{"formula": "zinc-blende GaAs", "sg": "F-43m", "case": "Os on Ga's site, charge 0, spin 1/2, about C3v symmetry, nucleus: As with 4 Ga at 2.45 Å, 6.12 Å from the atom with the most spin, mean of 3 alike", "xc": "HSE06", "remark": "sensitive to the k-mesh; the isotropic part lacks core polarization; in a test radical the isotropic part was over 25% off the all-electron value", "principal ⁷⁵As hyperfine value (smallest in size) [MHz]": 48.5, "principal ⁷⁵As hyperfine value (middle in size) [MHz]": 49.6, "principal ⁷⁵As hyperfine value (largest in size) [MHz]": 56.8}